Computed values

According to r²SCAN ΔSCF, a Zn atom (with a share of the trapped electrons; neighbours O at 2.00, 2.00, 2.23 and 2.39 Å; nearest metal Ga at 2.33 Å; 2.39 Å from the defect) at interstitial H (charge -1; as a hydroxyl; nearest metals Zn at 2.4 Å, Ga at 2.5 Å, Zn at 2.6 Å, Ga at 2.6 Å and In at 3.1 Å) in amorphous phase of In-Ga-Zn-O with 1:4:1 cation stoichiometry (remark: not checked against measurements; a learned potential made the glass; metals trap two of the electrons, and in HSE06 such forms are almost never as stable as charge +1; includes a lasting rearrangement of the glass; without the cell's charged background, about 0.2 eV higher per unit of positive charge) has a Zn 2p binding energy relative to the average for zinc in the defect-free film of -0.11 eV.
At the HSE06 ΔSCF on r²SCAN geometries level, a Zn atom (neighbours O at 1.89, 2.04, 2.07, 2.11 and 2.37 Å; nearest metal Zn at 2.93 Å; 2.5 Å from the defect) at interstitial H (charge +1; as a hydroxyl; nearest metals In at 2.5 Å, Zn at 2.5 Å, Zn at 2.5 Å, Ga at 2.8 Å and Zn at 3.1 Å) in InGaZnO4 with an amorphous structure (remark: not checked against measurements; a learned potential made the glass; without the cell's charged background, about 0.2 eV higher per unit of positive charge) shows a Zn 2p binding energy relative to the average for zinc in the defect-free film of 0.21 eV.
At the PBEsol ΔSCF on r²SCAN geometries level, Sc on Zn's site in zinc-blende ZnS (F-43m) (charge +1, atom: Zn with 4 S at 2.31 to 2.38 Å, 3.9 Å from the defect) (remark: such values missed their lab check, which had only other elements) shows a ΔEB(Zn 2p) relative to the perfect crystal of 0.41 eV.
According to LAK ΔSCF on r²SCAN geometries, a Zn atom (neighbours O at 1.96, 1.98, 2.12 and 2.23 Å; H at 1.81 Å; nearest metal Zn at 2.68 Å; 1.81 Å from the defect) at an O vacancy with one H 4.2 Å away (charge -1; as H on metal; the missing O was bonded to 2 In and 2 Zn; the metals nearest to the vacant site are In at 1.6 Å, Zn at 2.0 Å, Zn at 2.5 Å, In at 3.1 Å and Zn at 3.3 Å) in amorphous InZnO_x (In/Zn = 1/2) (remark: not checked against measurements; a learned potential made the glass; it may ionize in a larger cell; metals trap two of the electrons, and in HSE06 such forms are almost never as stable as charge +1; without the cell's charged background, about 0.2 eV higher per unit of positive charge) has a Zn 2p binding energy relative to the average for zinc in the defect-free film of -0.09 eV.
At the r²SCAN ΔSCF level, a Zn atom (neighbours O at 1.83, 1.93 and 2.02 Å; nearest metal In at 3.19 Å; 2.32 Å from the defect) at an O vacancy (charge +2; the missing O was bonded to 2 In and 2 Zn; nearest metals Zn at 2.3 Å, In at 2.3 Å, In at 2.3 Å, Zn at 2.8 Å and Zn at 3.2 Å) in amorphous phase of In-Ga-Zn-O with 1:1:2 cation stoichiometry (remark: not checked against measurements; a learned potential made the glass; without the cell's charged background, about 0.2 eV higher per unit of positive charge) shows a Zn 2p binding energy relative to the average for zinc in the defect-free film of 0.89 eV.
At the HSE06 ΔSCF on r²SCAN geometries level, a Zn atom (neighbours O at 1.98, 2.03, 2.13 and 2.39 Å; H at 1.69 Å; nearest metal Zn at 2.84 Å; 1.69 Å from the defect) at interstitial H (charge -1; as H on metal; nearest metals Zn at 1.7 Å, Zn at 1.9 Å, Zn at 2.0 Å, Zn at 3.1 Å and Zn at 3.4 Å) in amorphous In-Ga-Zn oxide (In:Ga:Zn = 1:3:6) (remark: not checked against measurements; a learned potential made the glass; usually not the lowest form at this charge; includes a lasting rearrangement of the glass; without the cell's charged background, about 0.2 eV higher per unit of positive charge) shows a Zn 2p binding energy relative to the average for zinc in the defect-free film of 0.38 eV.
According to HSE06 ΔSCF, a Zn atom (bonded to 3 O at 1.94 to 2.05 Å and 1 N at 2.21 Å; bonded to the added N; 0.3 Å into the amorphous InGaZn4O7 from the interface) at an O vacancy with 2 N in place of 2 O beside it (charge +5; spin moment 1 μB; 0.9 Å into the amorphous Al2O3 from the interface) in a stack of amorphous Al2O3 on amorphous InGaZn4O7 (remark: atoms' shifts narrowly missed their lab check; one small model of the interface; the mean of any spin-split line; includes a wider rearrangement of the stack; atoms move off their sites) has a ΔBE (Zn 2p, same atom, with defect minus without) of 1.49 eV.
At the LAK ΔSCF on r²SCAN geometries level, a Zn atom (with a share of the trapped electrons; neighbours O at 1.99, 2.02 and 2.05 Å; nearest metal In at 2.74 Å; 3.77 Å from the defect) at interstitial H (charge -1; as a hydroxyl; nearest metals Zn at 2.4 Å, Zn at 2.5 Å, Zn at 2.7 Å, Zn at 2.8 Å and In at 2.8 Å) in amorphous InZnO_x (In/Zn = 1/5) (remark: not checked against measurements; a learned potential made the glass; it may ionize in a larger cell; metals trap two of the electrons, and in HSE06 such forms are almost never as stable as charge +1; includes a lasting rearrangement of the glass; without the cell's charged background, about 0.2 eV higher per unit of positive charge) shows a Zn 2p binding energy relative to the average for zinc in the defect-free film of -0.10 eV.